First-principles data

formula & symmetry & case & theory & remark & result \\
\hline
4H-SiC & P63mc & La on C's site, 4H polytype, hexagonal (h) C site, charge +3, La relaxed off the site, no free-carrier scattering, averaged over directions & HSE06 (partly with r²SCAN force constants) + T-matrix and Boltzmann transport & the same calculation in r2SCAN missed its lab check on dopants that give free carriers; the defect's scattering is probably a little low; rough, as it's largely extrapolated to long waves; from a small supercell, whose images affect the defect strongly & lattice thermal conductivity at 300 K (1e21 defects/cm³) 31.6 W/(m K) \\
ZnInGaO₄ (indium gallium zinc oxide) & R3m & Ce_{Ga} defect, ordered approximant, 1e20 defects/cc, each with charge +1, excl. free-carrier scattering, directional avg. & HSE06 (partly with r²SCAN force constants) + T-matrix and Boltzmann transport & the same calculation in r2SCAN missed its lab check on dopants that give free carriers; the real, disordered material conducts heat much less well & lattice thermal conductivity at 300 K (with only the defect's mass change) 23.0 W/(m K) \\